Calculated properties

When HfNi4Zn8 in I4/mmm is calculated with r2SCAN meta-GGA, the magnitude of e²qQ/h at the Ni site is 7.28 MHz and the highest pure quadrupole resonance frequency of nickel is 3.72 MHz.